Simulation summary

Formula	Space group	System	Method	Result
triclinic SrAg2BiF8 (-122) surface	#2	terminated by SrAg2BiF8 over SrAg2BiF8	r²SCAN	outer atoms move out from slab middle (Bi) -0.06 Å; outer atoms move out from slab middle (Sr) -0.11 Å
rhombohedral SiAs2Te4	#166	-	r²SCAN+rVV10	exfoliation energy 22.7 meV/Å²; exfoliation energy 46 meV/atom; layer ionisation energy 4.48 eV
monoclinic RuPS	#14	vacant sulfur site (Va_S), in the growth that favours it most	r²SCAN with HSE06 band edges	formation energy with Fermi level in mid gap 3.06 eV
orthorhombic BaTeS3	#62	substitutional fluorine impurity at the sulfur site (F_S), site 8d at 0.12 0.51 0.84	HSE	transition level above valence band (+1/-1) 1.32 eV; transition level below conduction band (+1/-1) 1.36 eV
HfSiS0.25Se0.75	#129	chemically disordered alloy	r²SCAN+rVV10	mixing energy 6.4 meV/atom; interaction parameter 0.102 eV per shared site; density 8.60 g/cm³; volume above Vegard's law 0.1 %
hexagonal TaCr2 (10-11) surface	#194	terminated by a half layer of Cr over 2 Cr	r²SCAN	work function 4.22 eV
orthorhombic ordered MnGa0.25Al0.75 (112) surface	#47	terminated by Mn4GaAl3 over Mn4GaAl3	r²SCAN	surface energy 1.50 J/m²
double perovskite calcium magnesium tungstate	-	substitutional lithium impurity at the magnesium site (Li_Mg)	HSE	transition level above valence band (+3/-1) 1.26 eV; transition level below conduction band (+3/-1) 3.59 eV